Simulation summary

Task: estimate the r2SCAN result for intermetallic ZnGa4 (Fmmm).
Answer: ε2^inter(0.5 eV) 134, ε2^inter(0.75 eV) 73, ε2^inter(1 eV) 34, ε2^inter(1.25 eV) 28, ε2^inter(1.5 eV) 21 and ε2^inter(2 eV) 13

Q: What does r2SCAN shifted to the HSE06 gap give for CaVO(AsO4) (P21)?
A: The n∞ is 2.16, the clamped-ion dielectric permittivity ε(∞) is 4.68, the real part of the complex refractive index at 589 nm is 2.89, the birefringence in the long-wavelength limit is 0.907, the birefringence value (Δn) at λ = 589 nm is 2.403 and the optical absorption edge at 1 μm⁻¹ (direct transitions only) is 2.33 eV.

Q: What does r2SCAN give for BiSc6As2Te3 (C2/m)?
A: The 5p orbital population per Te atom (occupied states) is 4.7 and the barycentre of the filled part of the Te 5p band referenced to the Fermi energy is -4.03 eV.

Task: estimate the r2SCAN result for BaSrInSbO6 (F-43m).
Answer: C11 281 GPa, C12 88.7 GPa and C44 82.4 GPa